Computed values

Calculations on AgTlI<sub>2</sub> (space group I4/mcm, tetragonal) ((001)-plane biaxial strain: +0.5%) with PBEsol yield a lattice strain perpendicular to the (001) planes of -0.464 %.
With PBE, we obtain for HfSnTe4 (space group I-4, #82) (under biaxial strain of +2.4% in the (001) plane) a lattice strain perpendicular to the (001) planes of -2.252 %.
Calculations on BaSrRuO4 (space group I4mm) (+2% biaxial strain in the (001) plane) with PBEsol yield a lattice strain perpendicular to the (001) planes of -1.331 %.
Calculations on Mg4SSeTe2 (space group P-42m) (-0.5% biaxial strain in the (001) plane) with PBEsol yield a lattice strain perpendicular to the (001) planes of 0.735 %.
Calculations on HfSnSi<sub>2</sub>O<sub>8</sub> (space group I-4m2, tetragonal) ((001)-plane biaxial strain: -2.4%) with PBE yield a lattice strain perpendicular to the (001) planes of 1.681 %.
Calculations on CdZn<sub>2</sub>S<sub>3</sub> (space group I-4m2, tetragonal) ((001)-plane biaxial strain: +2%) with PBE yield a lattice strain perpendicular to the (001) planes of -2.459 %.
With PBE, we obtain for MnFeNi<sub>6</sub> (space group P4/mmm, tetragonal) ((001)-plane biaxial strain: -1%) a lattice strain perpendicular to the (001) planes of 1.094 %.
With PBEsol, we obtain for Li<sub>4</sub>NbO<sub>4</sub> (space group I4/m, tetragonal) ((001)-plane biaxial strain: +1%) a lattice strain perpendicular to the (001) planes of -0.846 %.
With PBE, we obtain for orthorhombic Tl-2201 (space group Cmce, orthorhombic) ((001)-plane biaxial strain: -2.4%) (remark: doubtful) a lattice strain perpendicular to the (001) planes of 1.968 %.
Calculations on BaSrHf2O6 (space group P4/mmm) (-0.75% biaxial strain in the (001) plane) with PBEsol yield a lattice strain perpendicular to the (001) planes of 0.339 %.
With PBE, we obtain for CaCdSn<sub>2</sub> (space group P4/mmm, tetragonal) ((001)-plane biaxial strain: -1.2%) a lattice strain perpendicular to the (001) planes of 1.181 %.
Calculations on In<sub>2</sub>CO (space group P4/mmm, tetragonal) ((001)-plane biaxial strain: +2%) with PBE yield a lattice strain perpendicular to the (001) planes of -1.388 %.
Calculations on HfGeSi<sub>4</sub>N<sub>8</sub> (space group I-4, tetragonal) ((001)-plane biaxial strain: -3%) with PBE yield a lattice strain perpendicular to the (001) planes of 4.460 %.
Calculations on ordered AlAs<sub>0.5</sub>Sb<sub>0.5</sub> (space group P-4m2, tetragonal) ((001)-plane biaxial strain: -2%) with PBE yield a lattice strain perpendicular to the (001) planes of 1.852 %.
Calculations on NiAg<sub>2</sub>Al<sub>3</sub> (space group P4/mmm, tetragonal) ((001)-plane biaxial strain: -1.5%) with PBE yield a lattice strain perpendicular to the (001) planes of 2.961 %.
Calculations on CdHfAs2O8 (space group I-4m2) (-0.8% biaxial strain in the (001) plane) with PBEsol yield a lattice strain perpendicular to the (001) planes of 0.541 %.
With PBE, we obtain for TiNbN2 (space group P4/mmm) (+1.5% biaxial strain in the (001) plane) a lattice strain perpendicular to the (001) planes of -0.547 %.
With PBE, we obtain for Sr<sub>2</sub>RuNbO<sub>6</sub> (space group I4/m, tetragonal) ((001)-plane biaxial strain: +2.25%) a lattice strain perpendicular to the (001) planes of -1.376 %.
With LDA, we obtain for CaFCl (space group P4/nmm, tetragonal) ((001)-plane biaxial strain: -1.5%) a lattice strain perpendicular to the (001) planes of 2.006 %.
Calculations on SnSiTe (space group P4/nmm, tetragonal) ((001)-plane biaxial strain: +2.4%) with r2SCAN+rVV10 yield a lattice strain perpendicular to the (001) planes of -2.114 %.
With PBEsol, we obtain for Co<sub>3</sub>NiSi<sub>8</sub> (space group I4/mmm, tetragonal) ((001)-plane biaxial strain: +1.5%) a lattice strain perpendicular to the (001) planes of -1.703 %.
Calculations on Zr<sub>3</sub>Ga<sub>2</sub> (space group P4/mbm, tetragonal) ((001)-plane biaxial strain: -0.75%) with PBEsol yield a lattice strain perpendicular to the (001) planes of 0.804 %.
With r2SCAN, we obtain for ordered Hf<sub>0.8</sub>Zr<sub>0.2</sub>N (space group I4/m, tetragonal) ((001)-plane biaxial strain: +1.6%) a lattice strain perpendicular to the (001) planes of -0.627 %.
Calculations on BaCaW2O8 (space group I-4) (-1% biaxial strain in the (001) plane) with PBEsol yield a lattice strain perpendicular to the (001) planes of 1.023 %.
With PBEsol, we obtain for ordered Hf<sub>0.5</sub>Zr<sub>0.5</sub>GeO<sub>4</sub> (space group P422, tetragonal) ((001)-plane biaxial strain: +2.4%) a lattice strain perpendicular to the (001) planes of -1.454 %.
Calculations on Sr2HfTiO6 (space group P4/mmm) (-0.8% biaxial strain in the (001) plane) with PBEsol yield a lattice strain perpendicular to the (001) planes of 0.402 %.
With LDA, we obtain for CsSnI<sub>2</sub>Br (space group P4/mmm, tetragonal) ((001)-plane biaxial strain: +1.6%) a lattice strain perpendicular to the (001) planes of -0.393 %.
Calculations on LiCuBr<sub>2</sub> (space group P-4m2, tetragonal) ((001)-plane biaxial strain: +0.75%) with PBE+D3(BJ) yield a lattice strain perpendicular to the (001) planes of -1.341 %.
Calculations on HfZrNbN<sub>3</sub> (space group I4mm, tetragonal) ((001)-plane biaxial strain: +1.6%) with PBEsol yield a lattice strain perpendicular to the (001) planes of -0.602 %.
With PBE, we obtain for ordered Si<sub>2.5</sub>Ge<sub>0.5</sub>C<sub>2</sub> (space group I-4, tetragonal) ((001)-plane biaxial strain: -1%) a lattice strain perpendicular to the (001) planes of 0.653 %.
With PBE, we obtain for ordered Mo<sub>0.5</sub>W<sub>0.5</sub>O<sub>3</sub> (space group P4mm, tetragonal) ((001)-plane biaxial strain: -0.8%) a lattice strain perpendicular to the (001) planes of 1.148 %.
Calculations on ZrSiS (zirconium silicon sulfide) (space group P4/nmm, tetragonal) ((001)-plane biaxial strain: +2.4%) with PBEsol yield a lattice strain perpendicular to the (001) planes of -1.312 %.